- C14 Laves phase DyOs<sub>2</sub>: r²SCAN plasma frequency 4.03 eV, rms Fermi velocity 3.26 ×10⁵ m/s, resistivity times mean free path 10.6 ×10⁻¹⁶ Ω m², lowest plasma frequency 3.78 eV, highest plasma frequency 4.50 eV, resistivity times mean free path along best axis 8.17 ×10⁻¹⁶ Ω m²
- Mo<sub>3</sub>Cr<sub>3</sub>C (No. 227): r²SCAN energy of formation 0.09 eV/atom
- Sr<sub>2</sub>ZnIn (No. 123): r²SCAN electrons per atom (filled shells, Zn 3d) 10, band centre from the Fermi level (filled shells, Zn 3d) -7.17 eV, electrons per atom (filled shells, In 5s) 1.7, band centre from the Fermi level (filled shells, In 5s) -5.08 eV, electrons per atom (filled shells, In 5p) 3.2, band centre from the Fermi level (filled shells, In 5p) -1.00 eV
- Ba<sub>2</sub>NpAmO<sub>6</sub> (No. 225): r²SCAN energy above hull 40 meV/atom, cohesive energy 6.00 eV/atom, density 8.20 g/cm³, formation energy with spin-orbit coupling -3.243 eV/atom
- Tm3Rh4Ge13 (Pm-3n): r²SCAN mean Bader charge (Tm) 1.67 e, mean Bader charge (Rh) -0.87 e, mean Bader charge (Ge) -0.12 e
- AcPdScSe3 (P21/m): r²SCAN electrons per atom (filled shells, Se 4p) 4.6, band centre from the valence band top (filled shells, Se 4p) -3.52 eV
- Ba<sub>2</sub>CePaS<sub>6</sub> (No. 14): r2SCAN+rVV10 volume 28.7 Å³/atom
- NaCa<sub>2</sub>PuBr<sub>8</sub> (No. 10): r2SCAN+rVV10 volume 32.4 Å³/atom
- C<sub>16</sub>H<sub>16</sub>N<sub>2</sub> (No. 14): r²SCAN r2SCAN gap without the coupling 2.46 eV
- CsAgHfS<sub>3</sub> (No. 11): r2SCAN+rVV10 energy above hull 0.0 meV/atom, cohesive energy 4.71 eV/atom, density 5.63 g/cm³, formation energy with spin-orbit coupling -1.401 eV/atom
- HfTi<sub>2</sub>Ni (No. 123): r²SCAN permittivity at 633 nm (ε1) -7.8, permittivity at 633 nm (ε2) 21
- TlPbGeTe<sub>3</sub> (No. 11): r2SCAN+rVV10 band centre from the Fermi level (filled shells, Te 5p) -2.55 eV